First-principles data

| Compound | Space group | System | Functional | Remark | E_form [eV atom⁻¹] |
|---|---|---|---|---|---|
| MoReS2Se2 | P3m1 | - | DFT-PBE | doubtful: it includes the strain energy of another functional's geometry | -0.45 |
| TaSiGe2 | R3m | - | PBEsol+SOC | doubtful: it includes the strain energy of another functional's geometry | 0.62 |
| ordered Sc0.5In0.25Ga0.25N | Cmmm | - | PET-OMat-S (machine-learned potential) | - | -0.86 |
| MoGa2B2 | Imm2 | - | DFT-PBE | - | 0.16 |
| chalcopyrite MgSiAs2 | I-42d | - | PET-OMat-S (machine-learned potential) | - | -0.30 |
| TaO2 | I4_1/amd | - | DFT (LDA) | - | -2.99 |
| HfSnTe4 | P3m1 | - | DFT-PBE | doubtful: it includes the strain energy of another functional's geometry | -0.44 |
| Pb2ZrTiO6 | Amm2 | - | MACE-MPA-0 (machine-learned potential) | - | -2.52 |
| La2ScAlO6 | P4/mmm | - | DFT-PBE | doubtful: it includes the strain energy of another functional's geometry | -3.27 |
| BaHg2SnO5 | P3m1 | - | PBE+D3(BJ) | - | -0.95 |
| As2AlB3N6 | P3m1 | - | DFT (LDA) | doubtful: it includes the strain energy of another functional's geometry | -0.41 |
| CaMoS2Cl | I-4m2 | - | PET-OMat-S (machine-learned potential) | - | -1.13 |
| ordered Cd0.5Zn0.5Se | P-4m2 | - | r2SCAN+D3(BJ) | - | -0.77 |
| Cr3TlTe3 | P6_3/m | - | SevenNet-l3i5 (machine-learned potential) | - | -0.10 |
| SrGeTeSe6 | P312 | - | SevenNet-0 (machine-learned potential) | - | -0.40 |
| TiVO4 | Cmmm | - | DFT-PBE | - | -2.65 |
| Fe2Co3Ni3 | P4mm | - | DFT-r2SCAN | doubtful: it includes the strain energy of another functional's geometry | -0.07 |
| PbCdS2 | Cm | - | DFT-PBE | doubtful: it includes the strain energy of another functional's geometry | -0.50 |
| Ca2GaSn | Amm2 | - | PBE+D3(BJ) | doubtful: it includes the strain energy of another functional's geometry | -0.63 |
| TiPtNi2Si4 | Pm | - | PET-OMat-S (machine-learned potential) | doubtful: it relaxed to a cell whose proportions differ from the given one's by over 8% | -0.48 |
| Pb2TiSnO6 | Amm2 | - | DFT-PBE | - | -1.85 |
| LaCr4Al8 | I4/mmm | - | DFT-PBE | - | -0.18 |
| CoPt2NiAl4 | Pm | - | DFT-r2SCAN | - | -0.79 |
| IrCo3Si4 | R3 | - | TPSS | doubtful: it includes the strain energy of another functional's geometry | -0.64 |
| Ge3Pb2C3 | P3m1 | - | PET-OMat-S (machine-learned potential) | - | 0.46 |
| ordered Sn0.25Ge0.75 | P-4m2 | - | PBEsol+SOC | - | 0.04 |
| ordered Mg2Hf0.5Ti0.5Se4 | P222_1 | - | MS2 | - | -1.27 |
| CaMg2Cl6 | - | nanosheet | DFT-PBEsol | - | -2.08 |
| TiBiAl2O6 | R3 | - | DFT-PBEsol | - | -2.51 |
| K2BiNbO6 | Pmm2 | - | DFT-r2SCAN | - | -2.02 |
| LiCaHSnO4 | P21 | - | rSCAN | doubtful: it includes the strain energy of another functional's geometry | -2.11 |
| V2NbN3 | P-6 | - | SevenNet-0 (machine-learned potential) | - | -0.78 |